Calculations on a free-standing (001) film of 4 cation layers cut from tetragonal (P42/nmc) ZrO2 (indexed on a 3.6 × 3.6 × 5.2 Å cell, bare) with r2SCAN on r2SCAN+rVV10 geometries (remark: not checked against measurements) yield a surface energy σ (mean of both faces) of 1.37 J/m², an energy with respect to the bulk monoclinic (P21/c) phase of 632.3 meV per cation, a polymorph energy of the bulk from which the slab was cut, measured from the monoclinic (P21/c) bulk of 79.8 meV per cation and an absolute difference in E_vac between the top and bottom surfaces of 0.00 eV.

Calculations on a free-standing (010) film of 6 cation layers cut from monoclinic (P21/c) HfO2 (with 2 × (O added as a peroxide) on each face per 26 Å² cell) with one-shot HSE06 on r2SCAN+rVV10 orbitals and geometries (remark: not checked against measurements) yield a surface energy σ (mean of both faces, relative to the crystal and free O2 at 0 K) of 1.74 J/m², an energy measured from the monoclinic (P21/c) bulk and a reservoir of free O2 at 0 K of 478.0 meV per cation, an E_ads per O bound as peroxide (vs. bare film + O2, negative if favorable) of 0.256 eV and a ΔIP vs. bare film (bulk VBM reference, mean of both surfaces) of -0.10 eV.

With HSE06 on r2SCAN+rVV10 geometries, we obtain for a freestanding Hf0.5Zr0.5O2 membrane with (101) faces and 8 cation layers, derived from the monoclinic P21/c polymorph (plane-by-plane Hf/Zr ordering, uncovered surfaces) (remark: not checked against measurements) a surface energy σ (mean of both faces) of 1.63 J/m², an energy with respect to the bulk monoclinic (P21/c) phase of 522.7 meV per cation and an absolute difference in E_vac between the top and bottom surfaces of 0.01 eV.